Computed values

formula; space group; system; method; remark; defect formation enthalpy ΔHf [eV]
Ga3AsSb2; Pmm2; neutral As-on-Sb antisite defect (site 3 of 3), vs. pure elements, 24 atoms/cell; DFT-HSE06; doubtful: it includes the strain energy of another functional's geometry; -0.28
Ga2AlP3; P-4m2; neutral Ga-site vacancy (site 2 of 3), vs. pure elements, 48 atoms/cell; SevenNet-l3i5+D3(BJ) (machine-learned potential); -; 3.10